Calculated properties

formula  space group  case  theory  result
Na2ZnNi3O8  C2/m  temperature: 300  Boltzmann equation in r²SCAN+U  r2SCAN+U direction-averaged lattice thermal conductivity κL at 300 K 5.97 W m⁻¹ K⁻¹; smallest principal value of the lattice thermal conductivity tensor at 300 K from the Boltzmann transport equation with r²SCAN+U 1.91 W m⁻¹ K⁻¹; κ_lat anisotropy ratio (max/min) at 300 K from BTE calculations using r2SCAN with a Hubbard U correction 4.19; mean phonon Γ/ω at 300 K (r2SCAN+U BTE) 2.1 %; off-diagonal share of the phonon thermal conductivity at 300 K in an r2SCAN+U BTE calculation 7 %
Ca2MgMoO6  P21/c  temperature: 300  Boltzmann equation in r²SCAN+U  r2SCAN+U direction-averaged lattice thermal conductivity κL at 300 K 4.81 W m⁻¹ K⁻¹; smallest principal value of the lattice thermal conductivity tensor at 300 K from the Boltzmann transport equation with r²SCAN+U 4.48 W m⁻¹ K⁻¹; κ_lat anisotropy ratio (max/min) at 300 K from BTE calculations using r2SCAN with a Hubbard U correction 1.17; mean phonon Γ/ω (r2SCAN+U, 300 K) 2.3 %; off-diagonal share of the phonon thermal conductivity at 300 K in an r2SCAN+U BTE calculation 12 %
InAlMoO6  P321  temperature: 300  Boltzmann equation in r²SCAN+U  r2SCAN+U direction-averaged lattice thermal conductivity κL at 300 K 4.38 W m⁻¹ K⁻¹; smallest principal value of the lattice thermal conductivity tensor at 300 K from the Boltzmann transport equation with r²SCAN+U 4.24 W m⁻¹ K⁻¹; κ_lat anisotropy ratio (max/min) at 300 K from BTE calculations using r2SCAN with a Hubbard U correction 1.10; mean phonon Γ/ω (r2SCAN+U, 300 K) 2.5 %; off-diagonal share of the phonon thermal conductivity at 300 K in an r2SCAN+U BTE calculation 14 %